* Ta2HfN (space group No. 129): r2SCAN, from the optical spectrum plasma frequency of the Drude term 4.76 eV